Calculated properties

Q: What does PBEsol give for the Al3Sc(111)/Ti-terminated TiN(111) coincidence interface with an interstitial F atom (one solute atom per 0.87 nm², matched at 1:4 surface cells, rotated by 0°, TiN strained by -3.4% and -3.4%) (remark: not checked against measurements; an idealized interface, with no sites tried inside the TiN)?
A: The segregation energy at the most stable site, relative to an interstitial site in bulk Al3Sc (negative = favourable) is -0.56 eV.

Q: What does r2SCAN give for interstitial H at the Σ11 (113)[1-10] symmetric tilt grain boundary in L12 Al3Sc (most stable interstitial site, one solute atom per 1.11 nm²) (remark: not checked against measurements)?
A: The segregation energy relative to an interstitial site in bulk Al3Sc (negative = favourable) is -0.81 eV.

Task: estimate the r2SCAN result for interstitial N at the coincidence interface of Al3Sc(111) with N-terminated WC-type TaN(0001) (one solute atom per 0.87 nm², matched at 1:4 surface cells, rotated by 0°, TaN strained by -1.6% and -1.6%) (remark: not checked against measurements; an idealized interface, with no sites tried inside the TaN).
Answer: segregation energy at the most stable site, relative to an interstitial site in bulk Al3Sc (negative = favourable) -0.34 eV

Task: estimate the r2SCAN result for interstitial F at the coincidence interface of Al3Sc(111) with O-terminated α-quartz SiO2(0001) (one solute atom per 0.87 nm², matched at 3:4 surface cells, rotated by 30°, SiO2 strained by 1.7% and 1.7%) (remark: not checked against measurements; an idealized interface, with no sites tried inside the SiO2; the partner has distorted; a lower structure may exist).
Answer: segregation energy at the most stable site, relative to an interstitial site in bulk Al3Sc (negative = favourable) -3.63 eV